First-principles data

When P_C in TaNbCN (P-6, #174) (11.1% P substitution) is calculated with r²SCAN, the unit cell dimension a is 5.316 Å, the c is 5.922 Å, the ⟨d⟩ from the doped site to its 5 NNs is 2.398 Å and the volume change per atom is 2.320 %.
When As substituting for S in NaInS2 (R-3m) (1 in 14) is calculated with GGA-PBE (remark: doubtful: it includes the strain energy of another functional's geometry), the substitutional energy is 2.54 eV.
When the (100) surface of nickel monosilicide (NiSi) (Pmmn, #59) (t_film = 8.9 Å) is calculated with GGA-PBEsol, the mean nearest-neighbour distance is 2.304 Å, the film thickness measured between the outermost atomic centers is 7.365 Å and the separation of the closest pair of atoms is 2.248 Å.
We ran PET-OMat-S (machine-learned potential) on Te_Pt× (site 1 of 4) in ordered PtSe₁.₂₅Te₀.₇₅ (P3m1, #156) (36-site supercell, all Δμ = 0 relative to the elemental phases) (remark: doubtful: it includes the strain energy of another functional's geometry) and found that its defect formation enthalpy ΔHf is 2.18 eV.
When a neutral Mo-on-W antisite in WMoTe4 (P-6m2) (24-atom cell, from the pure elements) is calculated with SevenNet-0 (machine-learned potential) (remark: doubtful: it includes the strain energy of another functional's geometry), the defect formation enthalpy ΔHf is -0.53 eV.
When the IrCo₆ (100) surface (C2/m, #12) (t_film = 12.4 Å) is calculated with GGA-PBEsol, the density of states within about 0.2 eV of the Fermi energy is 1.205 states/eV per atom, the spin polarisation near the Fermi level is -55.93 % and the maximum site-projected spin moment is 1.752 μB.
We ran PBE+D3(BJ) on Al₈As₃PSb₄ (R3m, #160) and found that its harmonic mean of the directional hole effective masses is 0.212 m_0.
We ran GGA-PBE on SiC (C2) and found that its density of states within about 0.4 eV of the Fermi energy is 0.196 states/eV per atom.
When Y_Hf (6-fold site) in Hf₂S₂SeTe (P3m1, #156) (1 in every 8 substituted) is calculated with rVV10, the density of states within about 0.4 eV of the Fermi energy is 0.227 states/eV per atom.
When Fe_Si (site 1 of 2) in LuSi₂NbO₈ (I-4m2, #119) (1 in every 6 substituted) is calculated with GGA-PBE (remark: doubtful: it includes the strain energy of another functional's geometry), the substitutional energy is 5.65 eV.
We ran GGA-PBE on V_Ti× in dititanium carbide (Ti₂C) (Fd-3m, #227) (supercell of 24 atoms, under carbon-rich conditions) and found that its defect formation enthalpy ΔHf is 3.83 eV.
When Cu_Zn in ZnMn₂Se₄ (I4₁/amd, #141) (1 in every 4 substituted) is calculated with SCAN, the density of states within about 0.4 eV of the Fermi energy is 0.344 states/eV per atom, the spin polarisation near the Fermi level is 97.89 %, the total spin magnetic moment of the cell is 31 μB and the maximum site-projected spin moment is 3.994 μB.